Within r²SCAN+U, Ca2FeO4 [Pbca] (remark: the magnetic order is undecided) is found to have a magnetic moment of 0.57 μB per atom.
Y3Rh9Sn3Si2 [P-62m] was studied in r²SCAN, where its magnetic moment equals 0.00 μB per atom.
Within r²SCAN, LuBiB2O6 [R-3] is found to have a magnetic moment of 0.00 μB per atom.
Within HSE06, AgCd3SeI5 [Cm] is found to have a magnetic moment of 0.00 μB per atom.
Within r²SCAN+rVV10, SnPbO2 [Pmma] is found to have a magnetic moment of 0.00 μB per atom.
Rb2CsOCl [I4/mcm] was studied in PBEsol, where its magnetic moment equals 0.00 μB per atom.
Within r²SCAN+rVV10, hexagonal Rb3Bi [P63/mmc] is found to have a magnetic moment of 0.00 μB per atom.
Ir3ScNp2 [P6_3/mmc] was studied in r²SCAN, where its magnetic moment equals 0.00 μB per atom.
Within r²SCAN, RbBa2Nb3O10 [Cmcm] is found to have a magnetic moment of 0.00 μB per atom.
IrNiSr2O6 [P2_1/c] was studied in PBE, where its magnetic moment equals 0.00 μB per atom.
BaSrCaWO6 [F-43m] was studied in r²SCAN, where its magnetic moment equals 0.00 μB per atom.
Co2ZrSc [Fm-3m] was studied in r²SCAN, where its magnetic moment equals 0.30 μB per atom.